Simulation summary

[PBEsol] Ti2GaC (R-3m): volume = 13.3 Å³/atom
[r2SCAN+rVV10] TiCuSn (P6_3mc), (0001) surface: surface energy = 1.57 J/m2
[r2SCAN] Sc2Tc2C3 (C2/m): bulk modulus = 182 GPa
[r2SCAN's bands fitted to HSE06's (with spin-orbit coupling)] shandite-type Co3InSnS2: band gap of the bands used, in HSE06 with spin-orbit coupling = 0.62 eV
[r2SCAN] Pt2Si (I4/mmm): width of the hyperbolic range of photon energy = 0.00 eV, chroma C* = 4, lightness L* = 82, redness a* = 1, yellowness b* = 3, least plasma energy over polarisations = 6.19 eV
[HSE06] KBa5Ru2H12OF (P4/m): computed least direct gap = 3.60 eV
[r2SCAN+rVV10] LaInBiAs (P2_1/m), (101) surface: work function = 3.91 eV
[Boltzmann equation in the hybrid HSE06] delafossite CuScO2 (R-3m), temperature: 300: mean lattice thermal conductivity at 300 K by the Boltzmann equation in HSE06 = 32.38 W/(m K), lattice thermal conductivity in its worst direction at 300 K by the Boltzmann equation in HSE06 = 24.99 W/(m K), ratio of the best direction's lattice thermal conductivity to the worst's at 300 K by the Boltzmann equation in HSE06 = 1.89, mean width of the phonons, as a share of their frequency, at 300 K by the Boltzmann equation in HSE06 = 1.20 %, share of the lattice thermal conductivity that is tunnelling between modes at 300 K by the Boltzmann equation in HSE06 = 0.00 %
[r2SCAN] Nb6V3O11 (P-3m1): shear modulus = 124 GPa, Young's modulus = 313 GPa
[r2SCAN] Cs5SiBiAs2 (Pnma), (101) surface: surface energy = 0.20 J/m2
[phonons at Γ and the response to a field (r2SCAN+rVV10)] Cu3TaTe4 (P-43m), temperature: 300, bands: hse06, carriers: holes, doping: 19: static permittivity, as AMSET was given it = 9.2, polar phonon's effective energy = 17 meV
[r2SCAN] Ta7Fe17Ga8 (I4mm): formation energy = -0.14 eV/atom